GGA-PBE predicts that the CsCl-type cobalt monosilicide (110) surface (Pm3̄m) (7.8 Å thick film) (remark: doubtful: it includes the strain energy of another functional's geometry) has a surface formation energy of 0.88 J/m².
revTPSS predicts that NiPt₂Pd₃Si₂Ge (Pm) (remark: doubtful: it includes the strain energy of another functional's geometry) has a ΔH_mix relative to Pd₃Pt₂NiGe₃ (Pm) and Pd₃Pt₂NiSi₃ (Pm) of -13.23 meV atom⁻¹.
rev-vdW-DF2 gives the ordered W₀.₅Mo₀.₅ (100) surface (Cmmm) (9.5 Å thick film) a N(E) within ~0.2 eV of EF of 1.028 states/eV per atom.
revPBE+D3(BJ) predicts that the neutral aluminum self-interstitial in AlGaO₃ (R3̄) (40-atom supercell, elemental reference states) (remark: doubtful: it includes the strain energy of another functional's geometry) has a formation energy E_f of 5.19 eV.
PET-OMAD-S (machine-learned potential) predicts that Mg2SSe (P3m1) has an average volume per atom of 24.3 Å^3/atom.
GGA-PBE gives neutral cadmium on the tellurium site in CdTe (cadmium(II) telluride) (P3m1) (supercell size: 36 atoms) a mean outward displacement of first-shell atoms from the defect site of 0.070 angstrom and a largest displacement of a host atom of 0.176 angstrom.
GGA-PBE predicts that the NbTiN₂ (112̄0) surface (P6̄m2) (5.8 Å thick film) has an E_vac − EF of 3.51 eV.
optB88-vdW predicts that TiGeSi (F222) (remark: doubtful: it includes the strain energy of another functional's geometry) has an E_form of -0.37 eV atom⁻¹.